First-principles data

compound & case & method & remark & initial-state O 1s binding-energy shift (relative to its element's mean in the defect-free film) [eV] & initial-state O 1s binding-energy shift (relative to the same atom without the defect) [eV] \\
\hline
amorphous In-Ga-Zn oxide (In:Ga:Zn = 5:1:6) & O atom (bonded to 1 In, 2 Ga and 1 Zn; 3.00 Å from the defect) at interstitial H (charge -1; as H on metal; nearest metals Ga at 1.6 Å, Ga at 2.4 Å, Zn at 2.4 Å, Zn at 2.9 Å and In at 3.2 Å) & r2SCAN & not checked against measurements; a learned potential made the glass; usually not the lowest form at this charge; without the cell's charged background, about 0.2 eV higher per unit of positive charge; with the core hole its sign may differ & 0.60 & -0.20 \\